1. zinc-blende GaAs (F-43m), Ga on As's site next to S on As's site, charge +1, spin 1, about Cs symmetry, nucleus: As with 4 Ga at 2.45 to 2.47 Å, 4.01 Å from the atom with the most spin, mean of 2 alike: DFT-HSE06 (remark: the ground state is unsure) ⁷⁵As nuclear quadrupole coupling constant 18.9 MHz, asymmetry parameter η 0.75, site spin magnetisation (Voronoi-cell integration) 0.063 electrons, s contribution to the site's PAW-sphere spin magnetisation 0.002 electrons, N_p↑ − N_p↓ in the atom's PAW sphere 0.035 electrons, d-projected spin magnetization within the atom's PAW sphere 0.001 electrons